Simulation summary

Within GGA-PBEsol, CoFeAs (space group P4/nmm) is found to have a calculated bandgap of 0.00 eV.
Within GGA-PBEsol, Zr5Sn2C3 (space group R-3m) is found to have a volume of 16.6 Å3/atom.
Within GGA-PBEsol, trigonal In3As2Sb (space group P-3m1, no. 164) (uniaxial strain ∥ [0001]: -2.4%) is found to have a DOS within ~0.2 eV of E_F of 0.474 states/eV per atom, an E_strain of 1.985 meV/atom and a uniaxial stress σ (positive in tension) of -1.116 GPa.
orthorhombic Ag2GeSTe2 (space group Cmc21, no. 36) (uniaxial strain ∥ [100]: +1.6%) was studied in TASK, where its onset of the high-absorption region (α ≥ 10/μm) equals 1.239 eV, its R at 589 nm equals 26.33 %, its n(589 nm) equals 2.889, its optical constant k at λ = 589 nm equals 0.750, its n(193 nm) equals 1.944 and its optical constant k at λ = 193 nm equals 1.703.
Within SevenNet-l3i5 (machine-learned potential), rhombohedral hafnium titanium tungsten nitride (HfTi2W2N5) (space group R3m, no. 160) (remark: doubtful: it relaxed to a cell whose proportions differ from the given one's by over 8%) is found to have a volume of 10.4 Å3/atom.
Within PET-OMat-S (machine-learned potential), tetragonal yttrium lutetium phosphide (Y4LuP5) (space group I4/m, no. 87) is found to have a formation energy from the elements of -1.64 eV/atom.
orthorhombic scandium indium aluminum nitride (ScInAl2N4) (space group Cmmm, no. 65) was studied in GGA-PBEsol (remark: doubtful), where its m_h* (harmonic average over directions) equals 0.497 m0.
Li5PO (space group P4/mmm) was studied in HSE, where its volume equals 10.9 Å3/atom.
hexagonal hafnium iron nitride (Hf2FeN) (space group P63/mmc, no. 194) was studied in HSE, where its net magnetic moment μ equals 0.31 μB per atom.
Within r²SCAN, orthorhombic Zr8Co3Cu intermetallic (space group C222, no. 21) is found to have a DOS within ~0.4 eV of E_F of 1.139 states/eV per atom.
Pb3CdS4 (space group Pmn21) was studied in PET-MAD-S 1.6 (machine-learned potential), where its volume equals 25.5 Å3/atom.
Within PBEsol+SOC, cubic PuAl3 (remark: not the ground state) is found to have a DOS within ~0.2 eV of E_F of 1.611 states/eV per atom, a largest local spin magnetic moment μ_spin of 4.467 Bohr magnetons and a magnitude of the largest atomic orbital magnetic moment of 2.384 Bohr magnetons.
rhombohedral Nb2Co3Cu intermetallic (space group R-3m, no. 166) (ε_biax = +1% in the (10-10) plane) was studied in HSE, where its volume equals 12.8 Å3/atom.
orthorhombic cobalt zinc boride (Co3Zn2B2) (space group Cmmm, no. 65) (keeping the Co3Al2B2 lattice) was studied in HISS, where its calculated bandgap equals 0.00 eV.
Within r²SCAN, orthorhombic tungsten molybdenum carbide (WMoC) (space group Pca21, no. 29) (uniaxial strain ∥ [001]: -1.6%) is found to have a lattice parameter a of 6.085 Å, a b-axis length of 4.762 Å, a c lattice constant of 5.131 Å, a density of 13.04 g/cm³, an average nearest-neighbor distance of 2.089 Å and a shortest C–X distance (X in the first shell) of 2.088 Å.
monoclinic chromium vanadium phosphide (CrV3P4) (space group Pm, no. 6) (ε_biax = -1% in the (001) plane) was studied in HSEsol, where its E_strain equals 2.701 meV/atom and its ⟨σ_∥⟩ (tension positive) equals -3.526 GPa.
Within GFN1-xTB (tight binding), monoclinic niobium tungsten molybdenum selenide (NbWMoSe6) (space group Cm, no. 8) (ε_biax = -2% in the (010) plane) is found to have a DOS within ~0.2 eV of E_F of 0.787 states/eV per atom.
hexagonal CaGaAsO (space group P63mc, no. 186) was studied in HSE, where its calculated direct band gap equals 2.482 eV and its m_h* (harmonic average over directions) equals 0.228 m0.
trigonal CoCu2 intermetallic (space group P-3m1, no. 164) (ε_biax = -1.5% in the (0001) plane) was studied in GGA-PBEsol, where its orbital magnetic moment of the most magnetic element equals 0.059 Bohr magnetons, its E_strain equals 6.693 meV/atom and its ⟨σ_∥⟩ (tension positive) equals -6.522 GPa.
tetragonal Cs2TiClBr5 (space group I4mm, no. 107) was studied in GGA-PBEsol, where its bulk modulus equals 12 GPa.
Within r²SCAN, rhombohedral vanadium telluride (VTe2) (space group R3m, no. 160) (at 0.5 GPa) is found to have a DOS within ~0.2 eV of E_F of 0.257 states/eV per atom, a mean Fermi velocity ⟨v_F⟩ of 2.033 10⁵ m/s, a spin polarization ratio near the Fermi energy of 69.50 % and a largest local spin magnetic moment μ_spin of 1.254 Bohr magnetons.
monoclinic platinum molybdenum sulfide (Pt2MoS6) (space group C2/m, no. 12) was studied in LDA, where its net magnetic moment μ equals 0.16 μB per atom.
Within LDA, tetragonal WOBr4 (space group I4, no. 79) (ε_biax = -1.5% in the (001) plane) (remark: doubtful) is found to have an average electron effective mass of 0.57 m0.
Within r²SCAN, Ca3CoO6 (space group Fm-3m) is found to have a largest local spin magnetic moment μ_spin of 1.521 Bohr magnetons.